formula & method & remark & E$_{vf}$ of Mo [eV] & formation energy of the Mo self-interstitial atom (SIA) [eV] \\
\hline
Mo self-diffusion along the Σ13 (431)[-111] symmetric tilt grain boundary in bcc Mo & r2SCAN & this method missed its lab check & 1.79 & 2.23 \\